First-principles data

Calculations on the recoil ejection of W from the surface of (110)-oriented tungsten with 10.6 × 10¹⁴ oxygen atoms/cm² added to its bare surface (θ = 0° kick along the outward normal to W, anchored by 10 W-W and 3 W-O bonds, 1.16 Å below the highest atom, 0.85 nm² cell, 0 K) with RPBE on r2SCAN geometries (remark: the same calculation in r2SCAN missed its lab check on differences between elements' cohesive energies; the free atom's calculated spin isn't the real one's) yield a rigid dissociation energy for loss of neutral W (no atoms relaxed) of 11.36 eV. With r2SCAN, we obtain for the recoil ejection of Si(NH2) from the surface of rearranged form of α-cristobalite SiO2(101) with NH2 (T = 0 K, supercell area 1.63 nm², outward normal recoil of the whole Si(NH₂) species, with its Si atom 2.35 Å deeper than the topmost atom and 3 Si–O bonds to the surface) (remark: not checked against measurements) an E_removal (neutral Si(NH₂) to infinite separation, unrelaxed) of 15.77 eV. Calculations on the recoil ejection of HfF from the surface of reconstructed bare m-HfO₂ (001), with O swapped for 2 F at 8.5 nm⁻² (Hf at z_top − 1.57 Å (z_top = highest atom), HfF kicked as one unit along the outward normal, bonded to the surface via 1 Hf-O and 5 Hf-F, A = 1.06 nm², T = 0 K) with RPBE on r2SCAN geometries (remark: not checked against measurements) yield an E_removal (neutral HfF to infinite separation, unrelaxed) of 18.54 eV. With HSE06 on r2SCAN geometries, we obtain for the recoil ejection of Zn from the surface of rearranged form of fluorinated wurtzite ZnO(10-10), with F (outward normal recoil of Zn (4 Zn-F, 1 Zn-O surface bonds, depth 1.34 Å below the top atom), cell area 1.34 nm², 0 K) (remark: not checked against measurements) a rigid dissociation energy for loss of neutral Zn (no atoms relaxed) of 9.44 eV. With r2SCAN, we obtain for the recoil ejection of S from the surface of (100)-oriented molybdenum with 7.6 × 10¹⁴ sulfur atoms/cm² added to its bare surface (S knocked outward at 0° to the surface normal, no atom higher, 5 S-Mo bonds to the substrate, 0.79 nm² supercell at 0 K) (remark: this method missed its lab check on differences between elements' cohesive energies) a rigid dissociation energy for loss of neutral S (no atoms relaxed) of 5.53 eV. Calculations on the recoil ejection of N from the surface of TiN(111), with a full layer of O in the places of the next N (N knocked outward at 0° to the surface normal, starting 2.18 Å below the highest atom, 6 N-Ti bonds to the substrate, 0.93 nm² supercell at 0 K) with RPBE on r2SCAN geometries (remark: not checked against measurements) yield a rigid dissociation energy for loss of neutral N (no atoms relaxed) of 7.43 eV. With RPBE on r2SCAN geometries, we obtain for the recoil ejection of GaF from the surface of GaN(10-10) with one F on each top Ga and one H on each top N (T = 0 K, supercell area 0.99 nm², outward normal recoil of the whole GaF species, with its Ga atom 1.60 Å deeper than the topmost atom and 3 Ga–N bonds to the surface) (remark: not checked against measurements) an E_removal (neutral GaF to infinite separation, unrelaxed) of 5.27 eV. With r2SCAN+rVV10 on r2SCAN geometries, we obtain for the recoil ejection of AlF from the surface of (110)-oriented aluminum with 1.1 × 10¹⁴ fluorine atoms/cm² added to its bare surface (outward momentum normal to the surface imparted to the entire AlF moiety, attached via 7 Al–Al bonds with its Al lying 1.68 Å beneath the topmost atom, 0.90 nm² simulation cell, 0 K) (remark: the same calculation in r2SCAN missed its lab check on differences between elements' cohesive energies) an E_removal (neutral AlF to infinite separation, unrelaxed) of 2.46 eV. Calculations on the recoil ejection of F from the surface of clean MgO(100) after replacing O with 2 F at 2.8 nm⁻² (F knocked outward at 0° to the surface normal, starting 2.01 Å below the highest atom, 4 F-Mg bonds to the substrate, 1.41 nm² supercell at 0 K) with HSE06 on r2SCAN geometries (remark: not checked against measurements) yield a rigid dissociation energy for loss of neutral F (no atoms relaxed) of 7.40 eV. With r2SCAN, we obtain for the recoil ejection of OH from the surface of hydroxylated monoclinic ZrO2(001), with 7.5 bridging OH per nm² (kick along the outward normal to the group OH as a whole, which has 2 O-Zr bonds to the surface and whose O lies 0.48 Å below the highest atom, 1.07 nm² cell at 0 K) (remark: not checked against measurements) an E_removal (neutral OH to infinite separation, unrelaxed) of 5.81 eV. With r2SCAN+rVV10 on r2SCAN geometries, we obtain for the recoil ejection of O from the surface of bare anatase TiO2(001) (O knocked outward at 0° to the surface normal, starting 0.92 Å below the highest atom, 3 O-Ti bonds to the substrate, 1.28 nm² supercell at 0 K) (remark: not checked against measurements) a rigid dissociation energy for loss of neutral O (no atoms relaxed) of 8.67 eV. With PBEsol on r2SCAN geometries, we obtain for the recoil ejection of Pt from the surface of adsorbate-free Pt(110) (outward normal kick, outermost Pt site with 7 Pt-Pt bonds to the surface, 0.87 nm² surface cell at 0 K) (remark: the same calculation in r2SCAN missed its lab check on differences between elements' cohesive energies) a rigid dissociation energy for loss of neutral Pt (no atoms relaxed) of 6.95 eV. With r2SCAN+rVV10 on r2SCAN geometries, we obtain for the recoil ejection of Al from the surface of fluorinated α-Al2O3(0001), with 15.3 bridging F per nm² (kick along the outward normal to the Al atom, which has 6 Al-O bonds to the surface and lies 2.89 Å below the highest atom, 1.37 nm² cell at 0 K) (remark: not checked against measurements) a rigid dissociation energy for loss of neutral Al (no atoms relaxed) of 18.18 eV. With HSE06 on r2SCAN geometries, we obtain for the recoil ejection of H from the surface of AlN(10-10), with one NH2 on each top Al and one H on each top N (kick along the outward normal to the H atom, which has 1 H-N bond to the surface and is outermost, 0.93 nm² cell at 0 K) (remark: not checked against measurements) a rigid dissociation energy for loss of neutral H (no atoms relaxed) of 5.03 eV. With r2SCAN, we obtain for the recoil ejection of CuN from the surface of (111)-oriented copper with 6.1 × 10¹⁴ nitrogen atoms/cm² added to its bare surface (kick along the outward normal to the group CuN as a whole with ligands that it shared with its neighbours, which has 5 Cu-Cu, 1 Cu-N and 3 N-Cu bonds to the surface and whose Cu is outermost, 0.66 nm² cell at 0 K) (remark: this method missed its lab check on differences between elements' cohesive energies) an E_removal (neutral CuN to infinite separation, unrelaxed) of 7.35 eV. Calculations on the recoil ejection of In from the surface of bare bixbyite In2O3(111) (In knocked outward at 0° to the surface normal, starting 0.87 Å below the highest atom, 5 In-O bonds to the substrate, 1.78 nm² supercell at 0 K) with r2SCAN (remark: not checked against measurements) yield a rigid dissociation energy for loss of neutral In (no atoms relaxed) of 11.93 eV.